Q: What does LDA give for ordered Sc₀.₅In₀.₂₅Al₀.₂₅N (R3m)?
A: The electron effective mass is 0.42 m_0.

As measured, AgCl (Fm-3m) has an electron mass of 0.43 m_e.
Task: estimate the PBE+D3(BJ) result for rocksalt silver(I) chloride.
Answer: electron effective mass 0.27 m_0

Task: estimate the PBEsol result for Li8Se3S (Pm-3m).
Answer: electron effective mass 0.37 m_0

Measurements on unstrained SiC (cubic, F-43m) find an electron mass of 0.345 m_e (average mass at X valley).
Q: What does PBEsol give for 3C-silicon carbide (uniaxial [110] strain of +1.6%) (remark: doubtful: differences from other cells or methods may come from unequal k-meshes, smearings or other settings)?
A: The electron effective mass is 0.29 m_0.

Q: What does GFN1-xTB (tight binding) give for w-boron nitride (P6₃mc) (remark: doubtful)?
A: The electron effective mass is 1.34 m_0.

Task: estimate the r²SCAN result for ZrSiC₂ (P3m1) (uniaxial [11-20] strain of +1.2%) (remark: doubtful).
Answer: electron effective mass 0.28 m_0

Task: estimate the PBE result for ordered Sn₀.₅Ge₀.₅O₂ (Cmmm).
Answer: electron effective mass 0.19 m_0

When GaP (F-43m) is measured, the electron mass is 0.25 m_e (n-type, cyclotron mass, B along [100], pulsed-field cyclotron resonance).
Task: estimate the LDA result for zinc-blende GaP (F-43m).
Answer: electron effective mass 0.31 m_0

Q: What does mBJ give for zincblende Si₀.₅Ge₀.₅ (F-43m)?
A: The electron effective mass is 0.29 m_0.

Task: estimate the WC result for GaBP2 (P3m1) (remark: doubtful: the gap is so narrow that the bands may be inverted).
Answer: electron effective mass 0.31 m_0

When unstrained ZnO (wurtzite, P63mc) is measured, the electron mass is 0.24 m_e.
Q: What does PBEsol give for wurtzite zinc(II) oxide ((0001) in-plane biaxial strain of +3.6%)?
A: The electron effective mass is 0.13 m_0.

Task: estimate the PBEsol result for cubic boron arsenide ((111) in-plane biaxial strain of +2.4%).
Answer: electron effective mass 0.31 m_0